{"compound": "beryllium silver titanium sulfide BeAg2TiS4", "space_group": "I-42m, no. 121", "system": "uniaxial strain ε = -2% along [100]", "method": "GGA-PBEsol", "remark": "without LO-TO splitting", "top zone-centre optical mode [cm-1]": 484}